Computed values

## As1 Ga1 Sr1 Te1 in Cmc2_1
r²SCAN results
hydrostatic piezoelectric strain constant: 9.7 pC/N
minimum principal strain per unit electric field along the polar axis: -3.4 pC/N
maximum shear piezoelectric coefficient: 14.8 pC/N
maximum thickness-shear electromechanical coupling coefficient k²: 3.5 %